DFT results

r²SCAN+rVV10 run on Li3SrTa4O12 in Im-3 finished: majority-minus-minority spin polarisation of the current = 0.00 %, root mean square Fermi velocity = 4.66 10⁵ m/s, lowest plasma frequency ω_p along any direction = 2.74 eV, ρ × λ = 31.1 10⁻¹⁶ Ω m², ρλ figure of merit along the optimum axis = 31.1 10⁻¹⁶ Ω m², resistivity times electron mean free path along the axis where the product is largest = 31.1 10⁻¹⁶ Ω m²
DFT-r2SCAN run on TiWN3 in Imm2, no. 44 finished: majority-minus-minority spin polarisation of the current = 0.00 %, lowest plasma frequency ω_p along any direction = 2.32 eV, highest Drude plasma frequency along any direction = 4.90 eV, ρ × λ = 16.6 10⁻¹⁶ Ω m², ρλ figure of merit along the optimum axis = 10.7 10⁻¹⁶ Ω m², resistivity times electron mean free path along the axis where the product is largest = 38.3 10⁻¹⁶ Ω m²
DFT-r2SCAN run on La2NiTe6 in Amm2 finished: majority-minus-minority spin polarisation of the current = 0.00 %, lowest plasma frequency ω_p along any direction = 0.41 eV, highest Drude plasma frequency along any direction = 5.12 eV, ρ × λ = 25.1 10⁻¹⁶ Ω m², ρλ figure of merit along the optimum axis = 16.4 10⁻¹⁶ Ω m², root mean square Fermi velocity = 7.33 10⁵ m/s
r²SCAN+rVV10 run on Sc4Se3S2 in C2/m, no. 12 finished: majority-minus-minority spin polarisation of the current = 0.00 %, root mean square Fermi velocity = 4.64 10⁵ m/s, lowest plasma frequency ω_p along any direction = 2.92 eV, ρ × λ = 22.6 10⁻¹⁶ Ω m², ρλ figure of merit along the optimum axis = 20.9 10⁻¹⁶ Ω m², resistivity times electron mean free path along the axis where the product is largest = 26.0 10⁻¹⁶ Ω m²
DFT-r2SCAN run on Zn3GaAl4 in R3m, no. 160 finished: majority-minus-minority spin polarisation of the current = 0.00 %, lowest plasma frequency ω_p along any direction = 9.19 eV, highest Drude plasma frequency along any direction = 9.26 eV, ρ × λ = 7.5 10⁻¹⁶ Ω m², ρλ figure of merit along the optimum axis = 7.3 10⁻¹⁶ Ω m², resistivity times electron mean free path along the axis where the product is largest = 8.0 10⁻¹⁶ Ω m²
DFT-r2SCAN run on Na2In3Ge3 in P63cm, no. 185 finished: majority-minus-minority spin polarisation of the current = 0.00 %, lowest plasma frequency ω_p along any direction = 2.75 eV, highest Drude plasma frequency along any direction = 3.27 eV, ρ × λ = 32.2 10⁻¹⁶ Ω m², ρλ figure of merit along the optimum axis = 26.9 10⁻¹⁶ Ω m², resistivity times electron mean free path along the axis where the product is largest = 35.7 10⁻¹⁶ Ω m²
r²SCAN+rVV10 run on HfF3 (hafnium trifluoride) in Pm-3m, no. 221 finished: majority-minus-minority spin polarisation of the current = 81 %, root mean square Fermi velocity = 4.26 10⁵ m/s, lowest plasma frequency ω_p along any direction = 3.38 eV, ρ × λ = 18.6 10⁻¹⁶ Ω m², ρλ figure of merit along the optimum axis = 18.6 10⁻¹⁶ Ω m², resistivity times electron mean free path along the axis where the product is largest = 18.6 10⁻¹⁶ Ω m²
r²SCAN+rVV10 run on Sm3Ni6Sb5 in P21/m, no. 11 finished: majority-minus-minority spin polarisation of the current = 0.00 %, root mean square Fermi velocity = 3.41 10⁵ m/s, lowest plasma frequency ω_p along any direction = 1.95 eV, ρ × λ = 23.3 10⁻¹⁶ Ω m², ρλ figure of merit along the optimum axis = 13.7 10⁻¹⁶ Ω m², resistivity times electron mean free path along the axis where the product is largest = 44.1 10⁻¹⁶ Ω m²
r²SCAN+rVV10 run on HfBeGe in P63/mmc finished: majority-minus-minority spin polarisation of the current = 0.00 %, root mean square Fermi velocity = 6.23 10⁵ m/s, lowest plasma frequency ω_p along any direction = 2.64 eV, ρ × λ = 45.5 10⁻¹⁶ Ω m², ρλ figure of merit along the optimum axis = 45.1 10⁻¹⁶ Ω m², resistivity times electron mean free path along the axis where the product is largest = 45.7 10⁻¹⁶ Ω m²
r²SCAN+rVV10 run on LiSn2S4 in Fd-3m, no. 227 finished: majority-minus-minority spin polarisation of the current = 0.00 %, root mean square Fermi velocity = 4.78 10⁵ m/s, lowest plasma frequency ω_p along any direction = 3.23 eV, ρ × λ = 23.4 10⁻¹⁶ Ω m², ρλ figure of merit along the optimum axis = 23.4 10⁻¹⁶ Ω m², resistivity times electron mean free path along the axis where the product is largest = 23.4 10⁻¹⁶ Ω m²
DFT-r2SCAN run on CsK4Ba in P-3m1, no. 164 finished: majority-minus-minority spin polarisation of the current = 0.00 %, lowest plasma frequency ω_p along any direction = 2.74 eV, highest Drude plasma frequency along any direction = 3.17 eV, ρ × λ = 29.2 10⁻¹⁶ Ω m², ρλ figure of merit along the optimum axis = 25.9 10⁻¹⁶ Ω m², resistivity times electron mean free path along the axis where the product is largest = 39.2 10⁻¹⁶ Ω m²
r²SCAN+rVV10 run on BiNF in R3m, no. 160 finished: majority-minus-minority spin polarisation of the current = 0.00 %, root mean square Fermi velocity = 2.73 10⁵ m/s, lowest plasma frequency ω_p along any direction = 0.55 eV, ρ × λ = 42.0 10⁻¹⁶ Ω m², ρλ figure of merit along the optimum axis = 28.9 10⁻¹⁶ Ω m², resistivity times electron mean free path along the axis where the product is largest = 476.3 10⁻¹⁶ Ω m²